Simulation summary

gaseous Y(NMe2)3, name: tris(dimethylamido)yttrium by ωB97X-D3(BJ) -> Y(center)–N(ligand) distance 2.155 Å, θ(N–Y–N) 120 °